NH$_{2}$- and H-covered (10-10) face of GaN (one NH$_{2}$ on each topmost gallium, one H on each topmost nitrogen), etch step *Ga + *NH + HF(g) + H2O(g) → *Ga-F + *NH-H + H2O(g) (HF splitting its H-F bond over Ga and NH, with H2O as the proton's relay), simulation box with 0.99 nm² in-plane area by RPBE//r2SCAN+rVV10 (remark: not checked against measurements; a better way to the gas may need less) → energy required to desorb the volatile reaction product 0.40 eV
In-Ga-Zn oxide (amorphous, 1:1:2 metal atomic ratio), Zn atom (neighbours O at 1.96, 1.98 and 2.03 Å; H at 1.73 Å; nearest metal Ga at 2.75 Å; 1.73 Å from the defect) at interstitial H (charge -1; as H on metal; nearest metals Zn at 1.7 Å, In at 2.0 Å, In at 2.8 Å, Zn at 3.1 Å and Ga at 3.4 Å) by HSE06 on r2SCAN geometries (remark: such values missed their lab check; a learned potential made the glass; usually not the lowest form at this charge) → ⁶⁷Zn NMR quadrupolar coupling parameter C_Q -13.5 MHz, quadrupole asymmetry parameter η 0.47
amorphous AlOF, ligand transfer F* + HI → I* + HF, which hands I to a top Al atom (originally bonded to 4 F and 2 O), 1.39 nm² cell by ωB97M-V//r2SCAN+rVV10 (remark: not checked against measurements; one site of one small amorphous model; the starting site has a lower form) → E$_{ads}$ of the reactant prior to reaction (more negative = stronger binding) -0.61 eV, reaction energy from the separated reactants to the separated products 0.44 eV, reaction energy before product desorption, relative to the separated reactants 0.33 eV, energy of the desorbed gaseous product relative to its adsorbed state 0.11 eV
cubic diamond (C), $\mathrm{C_{i}}$-$\mathrm{C_{i}}$, charge 0, C1 symmetry, local vibrational mode: the 3rd highest of 5 found about its light atoms, mostly of atoms other than the defect's C and C by RPBE at r2SCAN's lattice (remark: the defect has a further local mode, which wasn't calculated) → harmonic frequency 1718 1/cm
Mg3CdTe4 (P-43m), Sb on Cd's site, an ordered alloy, in the growth that favours it most, with chemical potentials relative to the elements of 0 eV for Sb and -0.81 eV for Cd by r2SCAN+rVV10 with HSE06 band edges (remark: not checked against measurements) → formation energy in the +2 charge state with the Fermi level at the valence band maximum -0.24 eV, formation energy in the +1 charge state with the Fermi level at the valence band maximum -0.02 eV, formation energy in the 0 charge state with the Fermi level at the valence band maximum 1.67 eV, formation energy in the -1 charge state with the Fermi level at the valence band maximum 3.88 eV, formation energy in the -2 charge state with the Fermi level at the valence band maximum 6.79 eV, formation energy in the -3 charge state with the Fermi level at the valence band maximum 9.99 eV
MgO, point defect $\mathrm{Ti_{Mg}}$, charge +1, spin 1/2, about D4h symmetry, nucleus: Ti with 6 O at 2.01 to 2.09 Å, part of the defect and with the most spin by PBEsol on HSE06 geometries → Voronoi spin population of the atom 0.853 electrons
α-CaF$_{2}$, $\mathrm{Hf_{i}}$ migration, path: the lowest for long-range travel, charge +2 by hybrid DFT (HSE06) (remark: a rival form or path lies close; the supercell may bias an open shell's anisotropy; not checked against measurements) → lowest eigenvalue of the saddle-point elastic dipole tensor relative to the orientation-averaged ground state (positive for lattice expansion) -0.6 eV, second-largest eigenvalue of the migration dipole tensor P$_{sad}$ − ⟨P$_{gs}$⟩, ground state averaged over its orientations, positive sign for dilation 9.2 eV, highest principal value of the activation elastic dipole tensor (saddle point minus orientation-averaged ground state, positive for expansion) 13.0 eV
H_i close to the Ge(001)–SiO$_{2}$ boundary, 4.2 Å into Ge, measured from interface 2, 2 Ge bonds (q = +1), 1 Ge bonds (q = -1) by TASK (remark: one site in one model; its depth differs with its charge; the same calculation in HSE06 missed its lab check) → U_eff (q = 0) 0.03 eV
reaction OH* → H* + O* on Si/Ti-terminated C54-TiSi2(131) (axes a < b < c) by rev-vdW-DF2 (remark: not checked against measurements) → ΔE of reaction with adsorbates at infinite separation -0.62 eV
additional molybdenum atom in the amorphous MgAl$_{2}$O$_{4}$ matrix, charge state q = 0, arithmetic mean over cells by PBEsol on r2SCAN geometries (remark: not checked against measurements; a learned potential made the glass; charge or spin leaves the guest in some cells; an electronic state is unsure; a lower path may be missing) → diffusion barrier for 10 Å of travel starting at the global-minimum site 3.47 eV
Zr substituting for one Si atom in the top layer of the Co/Si-terminated CoSi(100) surface by rev-vdW-DF2 (remark: this method missed its lab check on pure metals; the clean slab may be magnetic) → substitution energy of Zr for Si relative to bulk Zr and bulk Si 0.00 eV
ZrB2 (P6/mmm), Cr migration by the vacancy mechanism, on Zr's site, paired with a vacancy of Zr by optB86b-vdW on r2SCAN geometries → magnetic moment of Cr in the lowest-energy state 1.40 μB
clean ZrN(100) surface after uptake of 7.2 I atoms/nm², periodic surface cell, 0.84 nm² in area by r2SCAN+rVV10 → avg. Bader partial charge, added I on 2 Zr -0.53 e, mean length of the I-Zr bonds formed by added I with Zr coordination number 2 3.028 Å
cubic InAl$_{3}$P$_{4}$ (P-43m), point defect $\mathrm{N_{i}}$, chemically ordered alloy by DD-RSH-CAM (remark: a lower state may be missing; this method missed its lab check) → minimum stable charge state -1 e
Si–N bond cleavage in Si(CH$_{3}$)$_{2}$(NH$_{2}$)-NHSiH$_{3}$ (a cluster model of SiCN) by H$_{3}$PO$_{4}$ together with H$_{3}$O⁺ in aqueous solution, 3 additional explicit water molecules, 1 M preassociated etchant, associative pathway by ωB97M-V/SMD//B3LYP-D4 (remark: this method missed its lab check) → relative electronic energy of the pre-reactive complex (separated reactants set to zero) -115.8 kJ mol⁻¹, electronic energy of INT1 (adduct) relative to the isolated reactants -117.1 kJ mol⁻¹, relative electronic energy of TS2 (H transfer, separated reactants as zero) -102.8 kJ mol⁻¹, relative electronic energy of the second intermediate (adduct, separated reactants set to zero) -151.0 kJ mol⁻¹, ΔE(TS3, Si–N cleavage) relative to isolated reactants -130.4 kJ mol⁻¹, relative electronic energy of the product complex (separated reactants set to zero) -167.6 kJ mol⁻¹
gaseous SiH2(OMe2), name: (dimethyl ether)dihydridosilicon by binary-encounter-Bethe (BEB) theory on G0W0 levels//ωB97X-D3(BJ) (remark: not checked against measurements) → total ionization cross section at an incident electron energy of 50 eV 12.4 Å², total ionization cross section at an incident electron energy of 70 eV 12.8 Å², total ionization cross section at an incident electron energy of 100 eV 12.1 Å², total ionization cross section at an incident electron energy of 200 eV 9.37 Å², total ionization cross section at an incident electron energy of 500 eV 5.39 Å², total ionization cross section at an incident electron energy of 1000 eV 3.25 Å²
GaAs, point defect $\mathrm{Pt_{Ga}}$, charge +1, spin 1, about Cs symmetry, nucleus: As with 4 Ga at 2.45 to 2.46 Å, 6.16 Å from the atom with the most spin, mean of 2 alike by hybrid DFT (HSE06) (remark: the ground state is unsure; sensitive to the k-mesh; the isotropic part lacks core polarization; in a test radical the isotropic part was over 25% off the all-electron value) → smallest-magnitude principal value of the ⁷⁵As hyperfine tensor 14.7 MHz, ⁷⁵As principal hyperfine coupling constant of intermediate magnitude 15.0 MHz, arsenic-75 hyperfine tensor eigenvalue with the largest absolute value 29.0 MHz
RuTi (Pm-3m), Ta migration by the vacancy mechanism, on Ti's site, paired with a vacancy of Ti by optB86b-vdW on r2SCAN geometries (remark: the same calculation in r2SCAN missed its lab check) → E$_{a}$ for diffusion at constant c$_{v}$ 3.15 eV
amorphous LaAlO3, one N2 molecule by rev-vdW-DF2 on r2SCAN+rVV10 geometries (remark: not checked against measurements; a learned potential made the glass; in some cells a lower path may be missing, or the gas only turns or shifts at the saddle, or one of the path's saddles is unconfirmed, so the barrier may be too low, or what the saddle joins is unconfirmed, or the barrier is only a lower bound for its path, or the top is approximate, as no saddle converged) → energy barrier for permeation from the gas phase to the highest saddle point on the most favourable path through the glass, median across 5 simulation cells 2.81 eV
substitutional Zn on an Hf site near the amorphous HfO$_{2}$/amorphous InGa$_{3}$Zn$_{2}$O$_{8}$ interface, within a-HfO$_{2}$, 5.6 Å beyond interface 2, first shell of 7 O by hybrid DFT (HSE06) (remark: one site in one model) → net spin moment, q = 0 0.00 μB, shortest interatomic distance from the Zn atom to a bonded neighbour, O, charge state 0 1.918 Å, net atomic charge on the Zn atom from IAO population analysis, charge state 0 1.52 e
zinc-blende BP, point defect $\mathrm{Pd_{B}}$ by DD-RSH-CAM (remark: less sure for a partly filled d or f shell; a charge may not be stable) → (+2/+1) level relative to the valence band maximum 0.07 eV, (+2/+1) level's depth below the conduction band minimum 1.89 eV
polar orthorhombic (Pca21) Hf0.5Zr0.5O2 with La on 6.25% of the cation sites, Y on 6.25% of the cation sites and compensating vacancies on 3.12% of the O sites, stress-free, one quasi-random Hf14Zr14La2Y2O62 cell, single domain, axis 1 the long one and 3 along the polarization as counted from fluorite by r2SCAN+rVV10 (remark: not checked against measurements) → piezoelectric stress coefficient e$_{33}$ -0.99 C/m2, piezoelectric stress coefficient e$_{31}$ -0.55 C/m2, piezoelectric stress coefficient e$_{32}$ -1.04 C/m2, piezoelectric stress coefficient e$_{15}$ 0.12 C/m2, piezoelectric stress coefficient e$_{24}$ 0.70 C/m2
amorphous Hf0.5Zr0.5O2 on amorphous SiO2, O atom (bonded to 2 Zr at 2.02 to 2.06 Å and 1 Hf at 2.20 Å; 2.0 Å from the defect's centre; 3.5 Å into the amorphous Hf0.5Zr0.5O2 from the interface) at an O vacancy (charge 0; 2.7 Å into the amorphous Hf0.5Zr0.5O2 from the interface) in a stack by r2SCAN ΔSCF on HSE06 geometries (remark: atoms' shifts narrowly missed their lab check; one small model of the interface) → O 1s core-level shift relative to the same atom in the defect-free structure 0.18 eV
sinoite (Si$_{2}$N$_{2}$O), point defect $\mathrm{Bi_{Si}}$, charge 0, spin 1/2, about C1 symmetry, nucleus: Si with 1 O at 1.63 Å and 3 N at 1.72 to 1.73 Å, 1.63 Å from the atom with the most spin by hybrid DFT (HSE06) (remark: the isotropic part lacks core polarization) → Fermi-contact hyperfine coupling a for silicon-29 15.5 MHz, anisotropic part b of the silicon-29 hyperfine interaction (where A∥ = a + 2b) -0.95 MHz